Simulation summary

Ag2GeSbS4 (Pmn2_1), N-on-S substitution (N_S) (site 2 of 3), 1 out of 16 by SOGGA (remark: doubtful: it includes the strain energy of another functional's geometry) → substitutional energy 1.30 eV
Hf5GaSb3 (P6_3/mcm), Bi-on-Sb substitution (Bi_Sb), 1 out of 12 by MS0 (remark: doubtful: it includes the strain energy of another functional's geometry) → substitutional energy 0.91 eV
TiMo2TaSe8 (Pmm2), Sb-on-Mo substitution (Sb_Mo) (site 2 of 2), 1 out of 8 by SevenNet-0 (machine-learned potential) (remark: doubtful: it includes the strain energy of another functional's geometry) → substitutional energy 1.98 eV
ordered ZrSn0.5Si0.5Te (P-4m2), Ta-on-Zr substitution (Ta_Zr), 1 out of 8 by SCAN (remark: doubtful: it includes the strain energy of another functional's geometry) → substitutional energy 2.50 eV
CoAg4Al3 (Pmm2), Pd-on-Co substitution (Pd_Co), 1 out of 4 by PBEsol → substitutional energy -1.26 eV
KBrF4 (I4/mcm), Cs-on-K substitution (Cs_K), 1 out of 4 by PBEsol+D3(BJ) → substitutional energy 0.18 eV
wurtzite MgTe (P6_3mc), Mo-on-Mg substitution (Mo_Mg), 1 out of 24 by WC (remark: doubtful: it includes the strain energy of another functional's geometry) → substitutional energy 4.87 eV
Zr5Ge3N (P63/mcm), B substituting for N, 1 in 4 by HSE06 → substitutional energy 2.63 eV
ordered Mg0.5Cd0.5GeP2 (I-4), Ag-on-Cd substitution (Ag_Cd), 1 out of 5 by PBEsol → substitutional energy 0.98 eV
A15 Mo3Sn (Pm-3n), Ge-on-Mo substitution (Ge_Mo), 1 out of 24 by r2SCAN → substitutional energy 1.58 eV
ordered CaZn2In0.5Ga1.5 (C222), Sn-on-Zn substitution (Sn_Zn) (site 1 of 3), 1 out of 12 by r2SCAN+SOC → substitutional energy 0.10 eV
α-Sn, substitutional C impurity (C_Sn), 1 out of 32 by r2SCAN → substitutional energy 3.06 eV
Mg5Rh4Bi (P4/mmm), Fe-on-Rh substitution (Fe_Rh) (14-fold site), 1 out of 16 by PBEsol → substitutional energy 1.21 eV
SrScPd2Al (I-4m2), Pb-on-Al substitution (Pb_Al), 1 out of 5 by LDA (remark: doubtful: it includes the strain energy of another functional's geometry) → substitutional energy 0.51 eV
Fe2Te (P-3m1), Ru-on-Fe substitution (Ru_Fe) (10-fold site), 1 out of 16 by BEEF-vdW → substitutional energy 0.12 eV
cubic BaMoO3, Cs-on-Ba substitution (Cs_Ba), 1 out of 8 by PET-OMAD-S (machine-learned potential) → substitutional energy 2.51 eV